Formula & Symmetry & Case & Theory & Remark & Result \\
\hline
4H-SiC & - & arsenic-for-silicon substitution adjacent to interstitial hydrogen, Si site with quasi-cubic stacking, spin magnetic moments of 0 μB in the +2 charge state and 1 μB in the +1 charge state, with the +2 state in a metastable atomic configuration & hybrid DFT (HSE06) & one charge is never the lowest (negative U); the pair isn't bound at some charges; such energies were too low in their lab check & vertical excitation energy from the defect level to the CBM, initial charge state +1 2.79 eV; E_em^vert (h⁺ capture, initial q = +1) 0.35 eV \\
amorphous Ga-Zn oxide (Ga:Zn = 1:1) & - & O atom (bonded to 3 Ga; 3.66 Å from the defect) at an O vacancy (charge 0; the missing O was bonded to 3 Ga; nearest metals Ga at 1.5 Å, Ga at 1.9 Å, Ga at 2.1 Å, Zn at 3.2 Å and Zn at 3.6 Å) & LAK on r2SCAN geometries & such values missed their lab check; a learned potential made the glass; includes a lasting rearrangement of the glass & NQCC C_Q for ¹⁷O 5.32 MHz \\
orthorhombic Si2N2O & Cmc21, #36 & antimony-for-silicon substitution, N↑ − N↓ equivalent to 0 μB at q = -1 and 1 μB at q = -2 & HISS & one charge is never the lowest (negative U); the same atoms are lower as another defect; such values missed their lab check & vertical excitation energy from the defect level to the CBM, initial charge state -2 2.73 eV; E_em^vert (h⁺ capture, initial q = -2) 4.70 eV \\
gaseous SiMe2(NC4H8) & - & name: dimethyl(pyrrolidino)silicon & G0W0@ωB97X-D3(BJ)//ωB97X-D3(BJ) & not checked against measurements & electron binding energy of occupied level 7, numbered downward from the highest with degenerate levels taken together 11.8 eV; electron binding energy of occupied level 8, numbered downward from the highest with degenerate levels taken together 12.2 eV; electron binding energy of occupied level 9, numbered downward from the highest with degenerate levels taken together 13.3 eV; electron binding energy of occupied level 10, numbered downward from the highest with degenerate levels taken together 13.8 eV; electron binding energy of occupied level 11, numbered downward from the highest with degenerate levels taken together 14.2 eV; electron binding energy of occupied level 12, numbered downward from the highest with degenerate levels taken together 14.4 eV \\
HfZrO4 & Pc & F on O's site next to Sc on Hf's site, polar orthorhombic phase, Hf and Zr in alternate (001) planes, charge +1, spin 1/2, on the O site with 2 Hf and 1 Zr at a mean 2.11 Å, about C1 symmetry, nucleus: O with 2 Zr at 2.16 to 2.27 Å and 1 Sc at 2.25 Å, with the most spin & r2SCAN on HSE06 geometries & a lower, rearranged state exists & ¹⁷O nuclear quadrupole coupling e²Qq/h -11.8 MHz; ∫(ρ↑ − ρ↓) dV over the atom's Voronoi cell 0.709 electrons \\
amorphous In2O3 & - & In atom (bonded to 6 O at 2.13 to 2.27 Å), quenched structure 5, no defects & HSE06 on r2SCAN geometries & such values missed their lab check, which had only other elements; a learned potential made the glass & C_Q (e²qQ/h) of ¹¹⁵In 158 MHz \\
cubic ScN & Fm-3m, #225 & (211)-oriented surface, 15.6 Å slab model cleaved along a stepped path, 6.36 Å by 7.79 Å cell, N atom 0.89 Å deeper than the atom nearest the vacuum & DFT (r2SCAN) & may depend on the slab's thickness & partial charge from Bader analysis -1.74 e; closest N-Sc contact 1.96 Å \\
ZB InP & - & carbon-for-phosphorus substitution adjacent to an oxygen-for-phosphorus substitution, charge 0, Cs symmetry, local vibrational mode: the 3rd highest of 6, mainly a stretch of In-C & DFT (r2SCAN) & the structure may be metastable in r2SCAN & harmonic isotope shift ν(¹³C) − ν(¹²C) for substitution of the defect C atom -17.8 cm^-1 \\
reaction Ti(N(CH3)2)2Cl2* → Ti(N(CH3)2)Cl2* + N(CH3)2* on Si-terminated C54-TiSi2(111) precovered with 7.3 CH3 per nm² & - & slab area 1.36 × 10⁻¹⁴ cm² per cell & optB88-vdW//rev-vdW-DF2 & the same calculation in rev-vdW-DF2 missed its lab check on clean surfaces' barriers; the surface itself rearranges; the layer rearranges into a lower form than its reference; an adsorbed state may be short-lived; the layer has a lower arrangement that the search missed; counts from the reactant's rearranged layer; the top may be too high, as its layer is in a higher form than the reactant's; may include a further rebuilding of the surface; a lower path, on which other bonds change too, may exist & activation energy from the adsorbed reactant 3.22 eV \\
unmodified ZrO2(-111) in the monoclinic phase & - & ordered monolayer of the carboxylic acid C7H5F9O2 (R-COOH → RCOO* + H*, R = 1H,1H,2H,2H-perfluorohexyl, H* on a surface anion), packing density 2.25 molecules/nm², 1 per supercell & BEEF-vdW on rev-vdW-DF2 geometries & this kind of calculation missed its lab check; such changes were mostly too negative & change in work function after coating, taken as the vacuum-level step with band bending neglected -0.61 eV \\
SiHCl2* on Si-terminated IrSi(011) (b < a < c) at a preadsorbed Ir coverage of 19.1 nm⁻² & - & slab area 1.57 × 10⁻¹⁴ cm² per cell & optB88-vdW//rev-vdW-DF2 & the same calculation in rev-vdW-DF2 missed its lab check on clean surfaces; an adsorbed state may be short-lived & E_f [HCl(g)/SiH4(g)/H2(g) reference] -3.70 eV \\
clean silicon (001) surface with a 2×1 reconstruction & - & reaction NH3(g) → NH2* + H* (dissociative adsorption) at neighbouring atoms of two dimers in one row (bare Si and bare Si), slab model with a 2.36 nm² lateral cell & RPBE//r2SCAN+rVV10 & r2SCAN+rVV10 missed its lab check on barriers; a state with two lone dangling bonds may have a lower, spin-polarized form & E_a from the adsorbed state 0.89 eV; E_TS relative to separated reactants -0.20 eV; reverse barrier height E_b,rev 1.18 eV \\
GaN (space group P63mc) with 1.39% Sb occupancy of the N sites (6.1×10²⁰ Sb atoms per cm³) & - & non-SOC calculation, ordered array of neutral impurities, host at its undoped r2SCAN lattice constants & DFT (r2SCAN) & not checked against measurements & doped-to-undoped conduction band velocity ratio at the filling level for one electron per dopant, corrected for supercell band folding 0.99; fraction of spectral weight remaining in the unfolded conduction band at the one-electron-per-dopant filling level 95 %; Sb-projected weight of the conduction band at the E_F expected for one electron per dopant 0.7 %; projected weight of the undoped conduction band on the atom to be replaced, at the level one electron per dopant would reach 0.9 % \\
acid dissociation [TiCl(H2O)5]²⁺ ⇌ [TiCl(OH)(H2O)4]⁺ + H⁺ in water & - & - & LC-ωPBE-D3(BJ)/SMD//B3LYP-D4 with no outer waters and a literature proton hydration energy & the same calculation in ωB97M-V/SMD missed its lab check; the method's mean absolute error on like measurements is 4.1 log units & acid dissociation constant (pKa) at 25 °C -1.3 \\
Si40O40N18C10H14 model of amorphous SiOCN with 11 at.% hydrogen & - & reaction Si-O + CH3OH → Si-OCH3 + H-O of one molecule with one Si-O bond, representative scissile bond of 1.64 Å, attacked Si center bearing 2 O and 2 C, departing O 2-fold coordinated by Si with a bond angle of 120° & r2SCAN+rVV10 & barely checked against measurements; the glass is a bond-switching model; other bonds change too; probably about 0.2 eV too low, to judge by coupled cluster on molecules; the attacked bond doesn't fully break & TS energy (relative to the isolated molecule and bare glass) 1.95 eV; reaction barrier measured from the molecule's most stable state beside the bond 2.72 eV \\
reaction of HF with TaO(OH)2–OTaO(OH)2 (model compound for Ta2O5) that cleaves the Ta–O linkage in aqueous solution & - & no extra explicit H2O, [etchant] = 1 M, pathway where the new group coordinates to the metal first & ωB97M-V/C-PCM//B3LYP-D4 & this method missed its lab check; includes the metal's uptake of water; the metal may hold too few waters; forms with a further bridge, which can be much lower, were left out & Gibbs free energy of the reactant complex relative to the separated reactants at 25 °C -5.7 kJ mol⁻¹; G(TS1) − G(separated reactants) for Ta–F bond formation with H transfer at 25 °C -5.9 kJ mol⁻¹; relative free energy of the pre-cleavage intermediate carrying a new non-aqua ligand on the metal (25 °C, sum of isolated reactants set to zero) -78.8 kJ mol⁻¹; ΔG_TS2 relative to the free reactants (Ta-O breaking, T = 25 °C) 8.3 kJ mol⁻¹; relative Gibbs energy of the post-reaction complex (25 °C, separated reactants as zero) -12.1 kJ mol⁻¹ \\
Cu & Fm-3m & Ni-F pair (Ni on Cu's site and F on Cu's site), 108-site supercell, 3.99 Å apart, on lattice sites 3.57 Å apart, sharing no host neighbours & DFT (r2SCAN) & - & μ(Ni) 0.00 μ_B; μ(F) 0.00 μ_B \\
tetragonal GeO2 & - & technetium-for-germanium substitution, charge +1, spin 1, about C2h symmetry, nucleus: Ge with 6 O at 1.87 to 1.95 Å, 3.48 Å from the atom with the most spin, mean of 2 alike & PBEsol on HSE06 geometries & the ground state is unsure; the isotropic part lacks core polarization & isotropic ⁷³Ge hyperfine constant -3.69 MHz; b(⁷³Ge) (hyperfine tensor with A∥ = a + 2b) -0.22 MHz \\
H2 dissociation (H2* → 2 H*) on Ru(0001) with 2.9 preadsorbed PF3 per nm² & - & slab area 1.02 × 10⁻¹⁴ cm² per cell & harmonic transition-state theory on rev-vdW-DF2 & this method missed its lab check on clean surfaces' barriers & log10 k_b (s⁻¹ per site, unit coverages) at 300 °C 8.1; log10 of the reactive sticking coefficient at 300 °C, neglecting site blocking by the layer 0.0 \\
hexagonal La2O3 & P-3m1, #164 & copper-for-lanthanum substitution, N↑ − N↓ equivalent to 0 μB at q = 0 and 1 μB at q = -1 & HISS + one-dimensional multiphonon theory with HSE06 coupling & it has rearranged away from the named sites; the host also self-traps holes; other routes probably dominate; such values missed their lab check badly, and real capture can be far faster & direct NMP hole capture cross section, 300 K, charge state -1 2.8e-15 cm² \\
cubic TiN & Fm-3m, #225 & indium-for-nitrogen substitution & DFT (r2SCAN) & not checked against measurements & solution energy of In relative to bulk In and N2 11.70 eV \\
the aqueous cleavage of the Sn-O bond of SnF3-OSi(OH)3 (a cluster model of a silicate of Sn) by HF & - & 3 further explicit waters, etchant at 1 mol/L, a path on which the metal first binds the new group & LC-ωPBE-D3(BJ)/SMD//B3LYP-D4 & this method missed its lab check; the metal has fewer neighbors than in many solids, so may react far more easily than its film; the metal may hold too few waters; ωB97M-V's barriers on metals are below measured ones; forms with a further bridge, which can be much lower, were left out & free energy of activation ΔG_act (25 °C, max. rise from reactants or any prior minimum) 59.1 kJ mol⁻¹; per-bond log10 TST rate (rate in s⁻¹) for 1 M etchant at T = 25 °C 2.4 \\
bare Rh(111) & - & ordered monolayer of the thiol C12H23F3S (R-SH → RS* + ½ H2, R = 12,12,12-trifluorododecyl), 4.02 molecules per nm², 1 per cell & BEEF-vdW on rev-vdW-DF2 geometries & this kind of calculation missed its lab check; such changes were mostly too negative & Φ_coated − Φ_uncoated -0.21 eV \\
amorphous In-Ga-O with In:Ga = 2:1 & - & O atom (bonded to 4 In; 3.05 Å from the defect) at interstitial H (charge -1; as a hydroxyl; nearest metals In at 2.6 Å, In at 2.6 Å, Ga at 2.8 Å, Ga at 2.9 Å and In at 2.9 Å) & LAK on r2SCAN geometries & such values missed their lab check; a learned potential made the glass; it may ionize in a larger cell; metals trap two of the electrons, and in HSE06 such forms are almost never as stable as charge +1; includes a lasting rearrangement of the glass & NQCC C_Q for ¹⁷O 1.74 MHz \\